Crystal, Symmetry, System, Method, Result
LiIn3P2Se2, "P-4m2, #115", -, DFT-PBEsol, theoretical bandgap energy 0.86 eV
InBiS2, "R3m, #160", -, DFT-r2SCAN, E_form -0.40 eV/atom
BaSiP2O8, "C2/m, #12", -1% uniaxial strain parallel to [010], DFT-PBEsol, theoretical bandgap energy 5.52 eV
TaVGa, "Imma, #74", -, MACE-MPA-0 (machine-learned potential), B_0 172 GPa
TiTaW2, "F-43m, #216", -, DFT-PBEsol, E_form -0.04 eV/atom
CsLaSeTe, R3m, -, MS-B86bl, CBM effective mass 0.64 m0
Ba2SrMgS4, "Cmmm, #65", -, G0W0+BSE, n at 589 nm including e–h interaction 2.340
LiAgZnSiSe3Te, "P1, #1", -, HISS+SOC, theoretical direct band gap 2.217 eV; hole eff. mass (directional harmonic avg.) 0.653 m0